DFT results

PBE gives NiPtCo (space group Imm2) (+2% isotropic strain within the (001) plane) a maximum distance from Pt to its first-shell neighbors of 2.706 Å and a strain perpendicular to the (001) plane of -1.520 %.
LDA gives Sn4Pt (space group Ccce) (-1.5% isotropic strain within the (001) plane) a maximum distance from Pt to its first-shell neighbors of 2.764 Å and a strain perpendicular to the (001) plane of 1.056 %.
PBEsol predicts that PdPt3Si4 (space group Pm) (-0.75% uniaxial strain parallel to [100]) has a maximum distance from Pt to its first-shell neighbors of 2.916 Å and an average transverse strain of 0.249 %.
PBEsol predicts that orthorhombic PtSi (+2% isotropic strain within the (001) plane) has a maximum distance from Pt to its first-shell neighbors of 2.926 Å and a strain perpendicular to the (001) plane of -1.837 %.